tetragonal CuTaTi [P4/nmm] | r²SCAN | volume per atom 15.5 Å^3/atom
tetragonal Hg2SeS [P-4m2], 3/3 superlattice | GGA-PBEsol | volume per atom 27.2 Å^3/atom